First-principles data

Calculations on Mg guest atoms at the symmetric (10-13)[1-210] tilt boundary of hcp Ru (1.5 solute atoms per nm²) with DFT (PBEsol) (remark: the same calculation in r2SCAN missed its lab check) yield an E_seg at the most stable site (reference: most stable site in bulk Ru, negative = bound) of -0.68 eV.
With r2SCAN meta-GGA, we obtain for Cu diffusion along the coincidence interface of Ru(0001) with Ta-terminated WC-type TaN(0001) (matched at 16:13 surface cells, rotated by 13.9°, TaN strained by 2.2% and 2.2%) (remark: this method missed its lab check; an idealized interface; metastable, as the host can rebuild around the defect) a segregation energy from the energetically most favorable site in bulk ruthenium (negative if exothermic) of -0.74 eV.